1. amorphous oxide of In and Ga in the atomic ratio 2:1, Ga atom (bonded to 5 O; 3.53 Å from the defect) at an O vacancy holding one H (charge -1; as H on metal; the missing O was bonded to 2 In and 1 Ga; nearest metals Ga at 1.8 Å, In at 2.0 Å, In at 2.4 Å, In at 3.4 Å and In at 3.5 Å): LAK on r²SCAN geometries (remark: such values missed their lab check; a learned potential made the glass; it may ionize in a larger cell; metals trap two of the electrons, and in HSE06 such forms are almost never as stable as charge +1; includes a lasting rearrangement of the glass) ⁷¹Ga NMR quadrupolar coupling parameter C_Q 16.6 MHz
2. amorphous oxide of Ga and Zn in the atomic ratio 1:1, Ga atom (with a share of the trapped electrons; neighbours O at 1.88 and 1.92 Å; H at 1.65 Å; nearest metal Ga at 2.52 Å; 1.15 Å from the defect) at an O vacancy holding one H (charge -1; as H on metal; the missing O was bonded to 2 Ga and 1 Zn; nearest metals Ga at 1.2 Å, Ga at 1.7 Å, Zn at 2.7 Å, Ga at 3.5 Å and Zn at 3.6 Å): LAK on r²SCAN geometries (remark: such values missed their lab check; a learned potential made the glass; metals trap two of the electrons) ⁷¹Ga NMR quadrupolar coupling parameter C_Q -22.4 MHz, EFG asymmetry parameter η 0.52
3. amorphous InGaZnO4 of low density (5.24 g/cm³), Ga atom (bonded to 4 O; to 5 O without the defect; 2.64 Å from the defect) at interstitial H (charge +1; as a hydroxyl; nearest metals Ga at 2.4 Å, Ga at 2.6 Å, In at 2.8 Å, In at 3.1 Å and Zn at 3.3 Å): LAK on r²SCAN geometries (remark: such values missed their lab check; a learned potential made the glass; includes a lasting rearrangement of the glass) ⁷¹Ga NMR quadrupolar coupling parameter C_Q 20.2 MHz
4. a-In–Ga–Zn–O with cation ratio In:Ga:Zn = 3:2:1, Ga atom (bonded to 4 O; 3.01 Å from the defect) at an O vacancy (charge 0; the missing O was bonded to 3 In; nearest metals In at 1.7 Å, In at 2.0 Å, In at 2.3 Å, Ga at 3.0 Å and Ga at 3.5 Å): DFT (r2SCAN) (remark: such values missed their lab check; a learned potential made the glass) ⁷¹Ga NMR quadrupolar coupling parameter C_Q -14.4 MHz, EFG asymmetry parameter η 0.47
5. amorphous oxide of In and Ga in the atomic ratio 1:5, Ga atom (bonded to 4 O at 1.80 to 1.89 Å), defect-free, quenched sample 7: r²SCAN with semicore states (remark: such values missed their lab check; a learned potential made the glass; the sign means little, as η is near 1) ⁷¹Ga NMR quadrupolar coupling parameter C_Q 17.4 MHz
6. a-In–Ga–Zn–O with cation ratio In:Ga:Zn = 5:1:6, Ga atom (bonded to 5 O; 3.69 Å from the defect) at an O vacancy (charge 0; the missing O was bonded to 2 In and 2 Zn; nearest metals In at 1.8 Å, In at 1.9 Å, Zn at 2.0 Å, Zn at 2.6 Å and Ga at 3.7 Å): DFT (r2SCAN) (remark: such values missed their lab check; a learned potential made the glass) ⁷¹Ga NMR quadrupolar coupling parameter C_Q -10.6 MHz, EFG asymmetry parameter η 0.52
7. non-crystalline Ga2O3, Ga atom (bonded to 5 O at 1.88 to 2.01 Å), defect-free, quenched sample 8: LAK on r²SCAN geometries (remark: such values missed their lab check; a learned potential made the glass; the sign means little, as η is near 1) ⁷¹Ga NMR quadrupolar coupling parameter C_Q -18.3 MHz
8. amorphous In-Ga-Zn oxide (In:Ga:Zn = 2:1:1), Ga atom (bonded to 4 O; 3.83 Å from the defect) at interstitial H (charge -1; as H on metal; nearest metals In at 1.8 Å, In at 2.7 Å, Zn at 2.8 Å, Zn at 2.9 Å and Zn at 3.5 Å): LAK on r²SCAN geometries (remark: such values missed their lab check; a learned potential made the glass; usually not the lowest form at this charge; the sign means little, as η is near 1) ⁷¹Ga NMR quadrupolar coupling parameter C_Q 17.0 MHz
9. amorphous oxide of In and Ga in the atomic ratio 1:2, Ga atom (bonded to 6 O; to 5 O without the defect; 3.88 Å from the defect) at an O vacancy holding one H (charge -1; as H on metal; the missing O was bonded to 3 In and 1 Ga; nearest metals Ga at 1.8 Å, In at 2.2 Å, In at 2.4 Å, In at 2.7 Å and Ga at 2.8 Å): DFT (r2SCAN) (remark: such values missed their lab check; a learned potential made the glass; metals trap two of the electrons, and in HSE06 such forms are almost never as stable as charge +1; includes a lasting rearrangement of the glass) ⁷¹Ga NMR quadrupolar coupling parameter C_Q -10.7 MHz, EFG asymmetry parameter η 0.34
10. a-In–Ga–Zn–O with cation ratio In:Ga:Zn = 1:3:6, Ga atom (bonded to 4 O at 1.83 to 1.87 Å) (the higher in coupling of 2 such), defect-free, quenched sample 7: r²SCAN with semicore states (remark: such values missed their lab check; a learned potential made the glass) ⁷¹Ga NMR quadrupolar coupling parameter C_Q 11.7 MHz
11. amorphous oxide of In and Ga in the atomic ratio 1:1, Ga atom (bonded to 5 O; 3.27 Å from the defect) at an O vacancy (charge +2; the missing O was bonded to 3 In and 1 Ga; nearest metals In at 2.0 Å, In at 2.1 Å, Ga at 2.3 Å, In at 2.5 Å and Ga at 3.3 Å): HSE06 on r²SCAN geometries (remark: such values missed their lab check; a learned potential made the glass) ⁷¹Ga NMR quadrupolar coupling parameter C_Q -12.9 MHz
12. a-In–Ga–Zn–O with cation ratio In:Ga:Zn = 1:4:1, Ga atom (bonded to 4 O; 3.89 Å from the defect) at an O vacancy (charge 0; the missing O was bonded to 3 Ga; nearest metals Ga at 1.2 Å, Ga at 1.7 Å, Ga at 3.0 Å, Zn at 3.1 Å and Ga at 3.5 Å): LAK on r²SCAN geometries (remark: such values missed their lab check; a learned potential made the glass) ⁷¹Ga NMR quadrupolar coupling parameter C_Q -12.0 MHz